Simulation summary

DFT (PBEsol) run on interstitial nitrogen impurity at the [1-10]-axis (112) symmetric tilt boundary in θ-CuAl₂, with 1.21 solute atoms per square nanometre (remark: not checked against measurements; may include another fault beside the boundary; a lower structure may exist; the solute's site lies off the boundary plane) finished: lowest segregation energy relative to the same kind of site in bulk CuAl₂ (negative if bound) = 0.04 eV